Formula; Symmetry; Functional; Elastic constant (C11) [GPa]; Elastic constant (C12) [GPa]; Elastic constant (C13) [GPa]; Elastic constant (C22) [GPa]; Elastic constant (C23) [GPa]; Elastic constant (C33) [GPa]
CsZrPS5; P-1; r2SCAN+rVV10; 16.6; 6.2; 6.6; 56.1; 9.1; 33.2